DFT results

compound, symmetry, case, method, result
rhombohedral AlCuMo3Nb3, #146, "gold-for-copper substitution, 1 in 4", hybrid DFT (HSE06), density of states within about 0.4 eV of the Fermi level 0.768 states/eV per atom
monoclinic CuNi5Co4, #8, -, DFT-PBEsol, density of states within about 0.4 eV of the Fermi level 1.148 states/eV per atom; spin polarisation near the Fermi level -64.67 %; largest spin moment on one atom 1.710 μB
tetragonal Ir9Ta2Zr, #123, "neutral vacant iridium site (site 4 of 4), 24-atom cell", WC, density of states within about 0.4 eV of the Fermi level 0.617 states/eV per atom
rhombohedral Sn3Cu2Au, #167, "neutral vacant copper site, 24-atom cell", r²SCAN+SOC, density of states within about 0.4 eV of the Fermi level 0.339 states/eV per atom
Ni3Sn-type InTi3, -, "tin-for-indium substitution, 1 in 6", DFT (r2SCAN), density of states within about 0.4 eV of the Fermi level 1.058 states/eV per atom
cubic CuPdLaCa, #216, "barium-for-lanthanum substitution, 1 in 8", DFT-PBEsol, density of states within about 0.4 eV of the Fermi level 0.624 states/eV per atom
tetragonal Ni6Fe5Mn, #123, -, DFT-PBEsol, density of states within about 0.4 eV of the Fermi level 0.945 states/eV per atom; spin polarisation near the Fermi level -4.47 %; shear modulus (Hill average) 108.5 GPa; Young's modulus (Hill average) 276.7 GPa; elastic constant C11 392.9 GPa; elastic constant C12 42.66 GPa
tetragonal IrBaGe3, #107, "arsenic-for-germanium substitution (4-fold site), 1 in 15", DFT-PBEsol, density of states within about 0.4 eV of the Fermi level 0.359 states/eV per atom
Mg2PdGa8, Cmmm, "Cd substituting for Ga (site 1 of 3), 1 in 24", DFT-PBEsol, density of states within about 0.4 eV of the Fermi level 0.358 states/eV per atom
tetragonal Al2NiTi, #123, -, DFT-PBEsol, density of states within about 0.4 eV of the Fermi level 0.565 states/eV per atom
ScCu9Al2, C2/m, "neutral Al vacancy, 36-atom cell", hybrid DFT (HSE06), density of states within about 0.4 eV of the Fermi level 0.355 states/eV per atom
monoclinic Zn8Cu3Ca3, #12, "gallium-for-zinc substitution (5-fold site), 1 in 16", hybrid DFT (HSE06), density of states within about 0.4 eV of the Fermi level 0.355 states/eV per atom